Calculated properties

r2SCAN meta-GGA run on Co1 Mo1 P1 (Pnma), (1 0 0)-oriented surface, 11.5 Å thin film finished: work function = 4.94 eV
HSE06 hybrid DFT run on Mg2LaZn3 (P6/mmm), Ni substituting for Zn, 1 in 18 finished: mean density of states in a window of roughly ±0.4 eV centred on EF = 0.393 states/eV per atom